Calculated properties

Crystal	Case	Method	Remark	Result
bare Ru(0001)	TiCl4 adsorbed, 1.01 nm² cell, gas at 10 Pa	transition-state theory on rev-vdW-DF2//r2SCAN+rVV10	this method missed its lab check on desorption	common logarithm of the fraction of sites occupied by the intact molecule at equilibrium at 250 °C, disregarding reactions 0.0
amorphous SiO2 with 4.1 OH per nm²	MoCl5 adsorbed on a full inhibitor layer of (3-aminopropyl)triethoxysilane (bound by APTES + H* → SiC7H18NO2* + C2H6O; 1.4 per nm²), less one molecule per cell,, 1.45 nm² cell, gas at 10 Pa	transition-state theory on optB88-vdW//r2SCAN+rVV10	not checked against measurements; one patch of a glass that a learned potential made; the slab has a lower form; with estimated vibrations	common logarithm of the fraction of sites occupied by the intact molecule at equilibrium at 400 °C, disregarding reactions -2.4
clean (111) surface of copper	tricarbonyl(trimethylenemethane)ruthenium adsorbed on a full inhibitor layer of 2,2,6,6-tetramethyl-3,5-heptanedione (enol) (bound by Hthd → C11H19O2* + ½ H2; 1.3 per nm²), less one molecule per cell,, cell footprint 1.48 nm², gas pressure set to 10 Pa	transition-state theory on rev-vdW-DF2//r2SCAN+rVV10	not checked against measurements; the inhibitors move aside, over an unknown barrier; with estimated vibrations	common logarithm of the fraction of sites occupied by the intact molecule at equilibrium at 250 °C, disregarding reactions -6.5
β-Si3N4(0001) surface terminated with 6.0 OH nm⁻² and 6.0 NH nm⁻²	3-hexyne adsorbed, cell footprint 1.50 nm², gas pressure set to 10 Pa	transition-state theory on r2SCAN+rVV10	not checked against measurements; the slab has a lower form	common logarithm of the fraction of sites occupied by the intact molecule at equilibrium at 250 °C, disregarding reactions -7.3
amorphous TiO2 with 4.1×10¹⁴ OH/cm²	tricarbonyl(trimethylenemethane)ruthenium adsorbed on a full inhibitor layer of butanethiol (bound by BuSH + OH* → C4H9S* + H2O; 2.7 per nm²), less one molecule per cell,, cell footprint 1.46 nm², gas pressure set to 10 Pa	transition-state theory on ωB97M-V//r2SCAN+rVV10	not checked against measurements; one patch of a glass that a learned potential made; with estimated vibrations	common logarithm of the fraction of sites occupied by the intact molecule at equilibrium at 250 °C, disregarding reactions -8.0
clean (110) surface of tungsten	MoF6 adsorbed on a full inhibitor layer of 3-hexyne (bound by hexyne → C6H9* + ½ H2; 3.4 per nm²), cell footprint 1.48 nm², gas pressure set to 10 Pa	transition-state theory on rev-vdW-DF2//r2SCAN+rVV10	not checked against measurements; each molecule is taken to wait as the bound ion; the adsorbed precursor is ionized, so this holds only at about one per cell; with estimated vibrations	common logarithm of the fraction of sites occupied by the intact molecule at equilibrium at 400 °C, disregarding reactions -4.0
clean Ge(100)-p(2×2) with buckled dimers	BCl3 adsorbed, cell footprint 1.28 nm², gas pressure set to 10 Pa	transition-state theory on HSE06-D3(BJ)//r2SCAN+rVV10	not checked against measurements; the adsorbed molecule has a nearly broken bond	common logarithm of the fraction of sites occupied by the intact molecule at equilibrium at 250 °C, disregarding reactions -2.1
AlN(0001) with a mixed 3:1 NH2:NH3 termination, one group on every top Al atom	(cyclopentadienyl)tris(dimethylamido)hafnium adsorbed, cell footprint 1.00 nm², gas pressure set to 10 Pa	transition-state theory on optB88-vdW//r2SCAN+rVV10	not checked against measurements; the polar slab has an unscreened field	common logarithm of the fraction of sites occupied by the intact molecule at equilibrium at 250 °C, disregarding reactions -6.5